Simulation summary

At the PBEsol level, rutile TiO2 with 1 Zn for Ti and 2 Ta for Ti in 8 formula units (lowest arrangement found, stress-free, space group Imm2, the ideal rutile cell's axes a ≤ b) (remark: not checked against measurements; functionals disagree on whether it's polar; undoped rutile TiO2 comes out much too soft; includes local shifts around the defects) shows a mean polar displacement of Ti along a of 0.033 Å, a mean polar displacement of Ti along b of 0.033 Å and a mean polar displacement of Ti along c of 0.000 Å. At the r2SCAN+rVV10 level, Dy/Ta co-substituted anatase TiO2 with 1 Dy and 1 Ta on the Ti sublattice per 8 f.u. (stress-free P1 structure, lowest-energy arrangement identified, parent anatase axes, a ≤ b) (remark: not checked against measurements; functionals disagree on whether it's polar; includes local shifts around the defects) shows a mean polar displacement of Ti along a of 0.005 Å, a mean polar displacement of Ti along b of 0.016 Å and a mean polar displacement of Ti along c of 0.059 Å. According to r2SCAN+rVV10, the 4-formula-unit SrTiO3 perovskite supercell with 1 Ba substituted for Sr ((001) film clamped to the lattice of SrMoO3, space group Pmm2, pseudocubic axes a ≤ b) (remark: not checked against measurements; for one orientation of the dopants; omits the quantum motion that keeps real SrTiO3 non-polar; includes local shifts around the defects) has a mean polar displacement of Ti along a of 0.096 Å, a mean polar displacement of Ti along b of 0.096 Å and a mean polar displacement of Ti along c of 0.000 Å. At the r2SCAN+rVV10 level, oxygen-deficient Al-doped rutile TiO2 (2 Ti-site Al and 1 O vacancy in 16 f.u.) (lowest arrangement found, (101) film strained 50% of the way to the lattice of IrO2, space group Cm, the ideal rutile cell's axes) (remark: not checked against measurements; the rutile cell can't hold a distortion that may lower it; functionals give different space groups; for one orientation of the dopants; undoped rutile TiO2 comes out much too soft; includes local shifts around the defects) shows a mean polar displacement of Ti along a of 0.034 Å, a mean polar displacement of Ti along b of 0.033 Å and a mean polar displacement of Ti along c of 0.000 Å. According to PBEsol, the 16-formula-unit anatase TiO2 cell containing 1 substitutional Ba_Ti and 2 interstitial H_i (stress-free C2 structure, lowest-energy arrangement identified, parent anatase axes, a ≤ b) (remark: not checked against measurements; includes local shifts around the defects) has a mean polar displacement of Ti along a of 0.023 Å, a mean polar displacement of Ti along b of 0.023 Å, a mean polar displacement of Ti along c of 0.000 Å and an ionic polarization from formal charges of 3.0 μC/cm². According to LDA, the 8-formula-unit BaTiO3 perovskite supercell with 1 Mg substituted for Ba (fully optimized at 0 GPa, space group P4mm, pseudocubic axes chosen so that a ≤ b ≤ c) (remark: not checked against measurements; includes local shifts around the defects) has a mean polar displacement of Ti along a of 0.000 Å, a mean polar displacement of Ti along b of 0.000 Å and a mean polar displacement of Ti along c of 0.185 Å. According to PBEsol, a rutile TiO2 supercell (8 formula units) containing 1 interstitial Li plus 1 Al substituting for Ti (lowest-energy configuration found, relaxed to zero stress, space group P1, parent rutile axes with a ≤ b) (remark: not checked against measurements; undoped rutile TiO2 comes out much too soft; includes local shifts around the defects) has a mean polar displacement of Ti along a of 0.047 Å, a mean polar displacement of Ti along b of 0.007 Å and a mean polar displacement of Ti along c of 0.019 Å. According to LDA, a (100)-oriented TiO2/HfO2 superlattice in the rutile structure (2 cation layers alternating with 2, unstressed Pc phase, parent rutile axes) (remark: not checked against measurements; undoped rutile TiO2 comes out much too soft) has a mean polar displacement of Ti along a of 0.000 Å, a mean polar displacement of Ti along b of 0.001 Å and a mean polar displacement of Ti along c of 0.189 Å. According to PBEsol, the 8-formula-unit BaTiO3 perovskite supercell with 5 Sn substituted for Ti (one quasi-random cell, stress-free, space group Amm2, pseudocubic axes a ≤ b ≤ c) (remark: not checked against measurements; includes local shifts around the defects) has a mean polar displacement of Ti along a of 0.000 Å, a mean polar displacement of Ti along b of 0.095 Å, a mean polar displacement of Ti along c of 0.095 Å and an ionic polarization from formal charges of 8.1 μC/cm². According to r2SCAN+rVV10, oxygen-deficient Al-doped rutile TiO2 (2 Ti-site Al and 1 O vacancy in 8 f.u.) ((110) layer lattice-matched by strain to IrO2, lowest in energy of the arrangements tried, Cm space group, parent rutile cell axes with a ≤ b) (remark: not checked against measurements; undoped rutile TiO2 comes out much too soft; includes local shifts around the defects) has a mean polar displacement of Ti along a of 0.030 Å, a mean polar displacement of Ti along b of 0.030 Å and a mean polar displacement of Ti along c of 0.153 Å. According to PBEsol, perovskite CaTiO3 with 4 Sn for Ti in 8 formula units (one quasi-random cell, stress-free, space group P1, pseudocubic axes a ≤ b ≤ c) (remark: not checked against measurements; includes local shifts around the defects) has a mean polar displacement of Ti along a of 0.027 Å, a mean polar displacement of Ti along b of 0.057 Å and a mean polar displacement of Ti along c of 0.054 Å. At the PBEsol level, a (111)-oriented SrTiO3/BaZrO3 perovskite superlattice (alternating 3 and 1 cation layers, stress-free, space group P1, pseudocubic axes with a ≤ b ≤ c) (remark: not checked against measurements; functionals disagree on how polar it is; its symmetry isn't settled; omits the quantum motion that keeps real SrTiO3 non-polar) shows a mean polar displacement of Ti along a of 0.028 Å, a mean polar displacement of Ti along b of 0.034 Å and a mean polar displacement of Ti along c of 0.030 Å. At the LDA level, a rutile TiO2 supercell (8 formula units) containing 2 interstitial Li plus 2 Ga substituting for Ti (lowest-energy configuration found, relaxed to zero stress, space group C2, parent rutile axes with a ≤ b) (remark: not checked against measurements; functionals give different forms of the rutile cell; undoped rutile TiO2 comes out much too soft; includes local shifts around the defects) shows a mean polar displacement of Ti along a of 0.000 Å, a mean polar displacement of Ti along b of 0.000 Å, a mean polar displacement of Ti along c of 0.038 Å and an ionic polarization from formal charges of 4.5 μC/cm². According to r2SCAN+rVV10, rutile TiO2 ((100) film clamped to the lattice of MoO2, space group C2, the ideal rutile cell's axes) (remark: not checked against measurements; undoped rutile TiO2 comes out much too soft) has a mean polar displacement of Ti along a of 0.000 Å, a mean polar displacement of Ti along b of 0.000 Å, a mean polar displacement of Ti along c of 0.001 Å and an ionic polarization from formal charges of 0.2 μC/cm². At the r2SCAN+rVV10 level, Sn-substituted rutile TiO2 (1 Sn_Ti per 8-f.u. cell) (coherent (110) epilayer on SnO2 substrate, SG Cm, ideal rutile crystal axes (a ≤ b)) (remark: not checked against measurements; undoped rutile TiO2 comes out much too soft; includes local shifts around the defects) shows a mean polar displacement of Ti along a of 0.049 Å, a mean polar displacement of Ti along b of 0.049 Å and a mean polar displacement of Ti along c of 0.132 Å. According to LDA, TiO2 (anatase, 16 f.u.) with 1 of the Ti sites occupied by Zn and 1 of the O sites vacant (most favorable arrangement found, cell and ions relaxed, space group Pm, axes referred to ideal anatase, a ≤ b) (remark: not checked against measurements; includes local shifts around the defects) has a mean polar displacement of Ti along a of 0.000 Å, a mean polar displacement of Ti along b of 0.004 Å and a mean polar displacement of Ti along c of 0.007 Å.